DFT results

- aluminum substituting for hafnium near the interface of amorphous HfO₂ on amorphous Al₂O₃, at a depth of 2.2 Å in amorphous HfO₂ from interface 2, 6-fold coordinated by O: HSE06 (remark: one site in one model; a metastable level; not converged with the cell's size; this method missed its lab check; includes rebonding) optical (vertical) transition level ε_opt(0→-1) with respect to the valence band maximum of amorphous HfO₂ 3.17 eV, relaxation energy after the vertical transition from charge 0 to -1 1.83 eV, optical (vertical) transition level ε_opt(-1→0) with respect to the valence band maximum of amorphous HfO₂ -0.06 eV, relaxation energy after the vertical transition from charge -1 to 0 1.40 eV, mass-weighted displacement ΔQ between charge states 0 and -1 6.3 amu^½ Å